DFT results

crystal; case; method; remark; N 1s EB(defective) − EB(pristine) in the initial-state picture for an atom 3.1 Å from the defect centre [eV]; N 1s EB(defective) − EB(pristine) in the initial-state picture for an atom 4.0 Å from the defect centre [eV]; N 1s EB(defective) − EB(pristine) in the initial-state picture for an atom 4.1 Å from the defect centre [eV]
hexagonal BN; H_i-v_B, -2 charge state, lattice parameters fixed at experimental values; r²SCAN; such values missed their lab check; -1.88; -2.05; -2.06